{"compound": "RuCuZn2", "space_group": "Fm-3m", "system": "(110) surface, 8.3 Å film", "method": "GGA-PBEsol", "surface energy [J m-2]": 1.68}
{"compound": "(0001) AlFe3 surface", "space_group": "P6_3/mmc", "system": "10.3 Å thick film", "method": "PBEsol+SOC", "remark": "doubtful: it includes the strain energy of another functional's geometry", "surface energy [J m-2]": 2.32}
{"compound": "(10-10) CoIrTa surface", "space_group": "P6_3/mmc", "system": "11.0 Å thick film", "method": "GGA-PBEsol", "surface energy [J m-2]": 2.83}
{"compound": "ilmenite-type ZnGeO3", "space_group": "R-3", "system": "(10-11) surface, 4.1 Å film", "method": "r²SCAN", "surface energy [J m-2]": 0.92}
{"compound": "(010) ordered Hg0.5Zn0.5S surface", "space_group": "Pna2_1", "system": "7.9 Å thick film", "method": "HISS", "remark": "doubtful: it includes the strain energy of another functional's geometry", "surface energy [J m-2]": 0.32}
{"compound": "Fe3PtNi2", "space_group": "P4/mmm", "system": "(110) surface, 5.5 Å film", "method": "r²SCAN", "surface energy [J m-2]": 2.32}
{"compound": "(10-11) Ni6Ti7 surface", "space_group": "R-3m", "system": "4.1 Å thick film", "method": "HISS", "remark": "doubtful: it includes the strain energy of another functional's geometry", "surface energy [J m-2]": 2.43}
{"compound": "Sc2SbSe", "space_group": "P-6m2", "system": "(11-20) surface, 5.9 Å film", "method": "DFT-LDA", "remark": "doubtful: it includes the strain energy of another functional's geometry", "surface energy [J m-2]": 1.19}